| crystal | symmetry | functional | calculated minimum direct gap minus fundamental gap from G0W0, excluding exciton binding [eV] |
|---|---|---|---|
| trigonal I4 Mg1 Sn1 | P-3m1 | G₀W₀@r2SCAN | 0.02 |